1. amorphous In-Ga-Zn-O (In:Ga:Zn = 1:1:4), O atom (bonded to 1 In, 1 Ga and 1 Zn; 3.27 Å from the defect) at interstitial H (charge +1; as a hydroxyl; nearest metals Zn at 2.3 Å, Ga at 2.4 Å, Ga at 2.7 Å, Zn at 2.8 Å and Zn at 3.2 Å): r²SCAN (remark: not checked against measurements; a learned potential made the glass; includes a lasting rearrangement of the glass; without the cell's charged background, about 0.2 eV higher per unit of positive charge; with the core hole its sign may differ) initial-state O 1s core-level binding energy shift relative to the O average in the defect-free film 0.09 eV, initial-state ΔBE(O 1s) vs. the same atom without the defect 0.12 eV
2. Cu (Fm-3m, No. 225), (7 7 -1) free surface, unreconstructed, vicinal to (110): r2SCAN+rVV10 on rescaled PBEsol geometries (remark: not checked against measurements) surface energy σ 2.1 J m⁻²
3. gas-phase dissociation TiCl4(PMe3) → TiCl4 + PMe3: ωB97M-V//ωB97X-D3(BJ) (remark: not checked against measurements) dissociation energy at 0 K 0.82 eV
4. Sr-doped monoclinic HfO2 (P21/c) with Sr on 3.12% of cation sites and charge-compensating vacancies on 1.56% of O sites, clamped to the polar phase's (111) plane at +1% biaxial strain, in its own lowest orientation, one quasi-random Hf31SrO63 cell: r2SCAN+rVV10 (remark: not checked against measurements) pseudocubic lattice parameter, shortest axis 4.923 angstrom, second-longest pseudocubic lattice parameter 5.086 angstrom, long-axis lattice parameter of the pseudocubic cell 5.286 angstrom
5. gaseous CoCp(CO)(NH3)⁺, cation of: ammine(carbonyl)(cyclopentadienyl)cobalt: ωB97M-V//ωB97X-D3(BJ) multiplicity of the electronic ground state 2
6. amorphous In-Ga-Zn oxide (In:Ga:Zn = 10:1:1), In atom (bonded to 5 O at 2.02 to 2.22 Å), defect-free, quenched sample 2: r²SCAN (remark: such values missed their lab check, which had only other elements; a learned potential made the glass) ¹¹⁵In quadrupole coupling C_Q (eQV_zz/h) -200 MHz, asymmetry parameter η of the electric field gradient tensor 0.39
7. AlN (P63mc), recoiling Al atom, wurtzite structure, bonded to 4 N, 192-atom cell at 0 K, kicked about 3° off the line of one of its bonds, away from that neighbour, 67° from pointing at a bonded neighbour, 72° from the c axis, on a line that passes 1.3 Å from the Al atom 4.2 Å ahead, one trajectory after a recoil of 29.7 eV: r2SCAN molecular dynamics E_kin of the PKA at 3.86 fs 27.60 eV, E_kin of the PKA at 5.42 fs 26.27 eV, E_kin of the PKA at 7.02 fs 24.83 eV, E_kin of the PKA at 11.18 fs 20.30 eV, E_kin of the PKA at 16.74 fs 14.12 eV, E_kin of the PKA at 24.63 fs 6.13 eV
8. tetragonal (P42/nmc) HfO2:Ba with Ba at a cation-site fraction of 6.25% and compensating V_O at an O-site fraction of 3.12%, stress-free, one quasi-random Hf30Ba2O62 cell: r2SCAN+rVV10 (remark: not checked against measurements; the tetragonal cell is distorted, and is tetragonal only on average) B_VRH 211 GPa, Hill average of the shear modulus, μH 85 GPa
9. the reaction Mo(NH2)Cl4* → Mo(HCl)(NH)Cl3* on Mo/N-terminated β-Mo2N(001): rev-vdW-DF2 (remark: this method missed its lab check) barrier height from the adsorbed reactant to the transition state 1.61 eV
10. ZrF4 (β polymorph), (100) surface, reaction Zr* + 4 F* + 2 HNMe2(g) → Zr vacancy + ZrF2(NMe2)2(g) + 2 HF(g) at a top Zr atom (originally bonded to 6 F), 1.54 nm² cell: rev-vdW-DF2//r2SCAN+rVV10 (remark: r2SCAN+rVV10 missed its lab check on which materials etch) ΔE_overall per atom removed 4.79 eV
11. Ti(N(CH3)2)3Cp adsorbed on Al-terminated Al3Ti(110): rev-vdW-DF2 (remark: this method missed its lab check on binding energies) ΔG of adsorption at 200 °C and a pressure of 10 Pa, harmonic adsorbate model 0.54 eV, ΔG of adsorption at 300 °C and a pressure of 10 Pa, harmonic adsorbate model 0.87 eV, ΔG of adsorption at 400 °C and a pressure of 10 Pa, harmonic adsorbate model 1.19 eV
12. an isolated pair of neutral F and Ti atoms, lowest electronic state found, relative to the separate atoms: scalar-relativistic PBE0 (remark: not checked against measurements) interatomic potential at 0.4 Å 880.9 eV, interatomic potential at 0.45 Å 645.4 eV, interatomic potential at 0.5 Å 469.6 eV, interatomic potential at 0.6 Å 247.7 eV, interatomic potential at 0.7 Å 135.7 eV, interatomic potential at 0.8 Å 77.63 eV
13. the aqueous cleavage of the Si-Si bond of SiH-Si across the dimer of a nine-atom cage cut from Si(100) and capped with H (a cluster model of silicon) by F⁻, 3 further explicit waters, etchant at 1 mol/L, associative path: ωB97M-V/C-PCM//B3LYP-D4 (remark: this method missed its lab check) effective activation Gibbs energy at 25 °C (maximum rise above the lowest preceding minimum, reactants included) 78.8 kJ mol⁻¹, log10 of the pseudo-first-order Eyring rate constant per bond in s⁻¹ at 25 °C and 1 mol/L etchant -1.0
14. amorphous In-Ga-Zn-O (In:Ga:Zn = 3:1:2), O atom (neighbours Zn at 1.92 Å (which has 4 O), Zn at 1.92 Å (4 O), In at 2.13 Å (6 O); 2.59 Å from the defect) with the most spin in its sphere at interstitial H (charge 0; as H on metal; nearest metals Zn at 1.7 Å, Zn at 1.8 Å, Zn at 3.0 Å, In at 3.6 Å and In at 3.7 Å): r²SCAN (remark: a learned potential made the glass; the structure isn't a minimum in HSE06; this form is never the stable one in HSE06) A_iso(¹⁷O) -32.0 MHz, smallest-magnitude principal value of the ¹⁷O hyperfine tensor 0.0 MHz, oxygen-17 principal hyperfine parameter A of intermediate magnitude 1.0 MHz, principal ¹⁷O HFCC (largest in magnitude) -96.0 MHz
15. am-InGaZnO4, Zn atom (bonded to 4 O at 1.91 to 2.07 Å), defect-free, quenched sample 8: r²SCAN (remark: such values missed their lab check; a learned potential made the glass) C_Q(⁶⁷Zn) 32.9 MHz, asymmetry parameter η of the electric field gradient tensor 0.21
16. CH3CH2CH on Al-terminated γ-TiAl(110): RPBE//rev-vdW-DF2 (remark: the same calculation in rev-vdW-DF2 missed its lab check) formation energy (reference species: CH4(g), H2(g)) 2.92 eV